Simulation summary

Crystal & Case & Theory & Remark & Result \\
\hline
hydrogen-terminated Si(111) surface with one H atom bonded to each topmost Si & reaction Si-H* + AlMe2(OiPr) → Si-AlMe(OiPr)* + CH4 (ligand exchange on a hydrogen-ended surface), simulation cell of area 1.15 nm² & HSE06-D3(BJ)//r2SCAN+rVV10 with a ωB97M-V cluster correction & not checked against measurements & adsorption energy prior to reaction (negative values indicate binding) -0.58 eV; reaction energy after byproduct desorption, relative to the separated reactants -0.69 eV; reaction energy ΔE from non-interacting reactants to adsorbed products, desorption not included -0.88 eV; gaseous product desorption energy 0.19 eV \\
a-SiO$_2$ with 2.1 OSiMe3/nm² and 2.1 OH/nm² & etch step (*O)3Si(OH) + HF(g) → (*O)2SiF(OH) + *OH (HF breaking the Si-O back bond), surface Si with pre-reaction bonds to O of 1.60, 1.61, 1.62 and 1.65 Å, of which the 1.60 Å one breaks, lateral cell area 1.45 nm² & HSE06-D3(BJ)//r2SCAN+rVV10 with a ωB97M-V cluster correction & not checked against measurements; one patch of a glass that a learned potential made; one site of one small amorphous model & pre-reaction adsorption energy (negative = favorable) -0.41 eV; reaction energy ΔE$_r$ (product relative to isolated reactants) 0.54 eV \\